Simulation summary

With SevenNet-l3i5 (machine-learned potential), we obtain for ordered NaIn<sub>0.5</sub>Ga<sub>0.5</sub>Te<sub>2</sub> (Amm2) a cell volume per atom of 37.8 Å^3/atom.
With GGA-PBEsol, we obtain for a freestanding sheet of ordered PtS<sub>0.5</sub>Se<sub>1.5</sub> (remark: doubtful) an ionization energy of 5.96 eV.